Computed values

Within RPBE, a single Cu adatom on the Co(0001) surface whose outermost layer is one-quarter Ag (remark: the added element's arrangement is assumed) is found to have a nearest Co neighbor distance at the minimum-energy binding site of 2.46 Å, an adsorption height at the most stable site, measured from the clean surface's topmost atom of 1.16 Å, an atoms-in-molecules (AIM) charge at the lowest-energy site of -0.02 e and a magnitude of the adatom's Hirshfeld magnetic moment (spin only) at the lowest-energy site of 0.06 μ_B.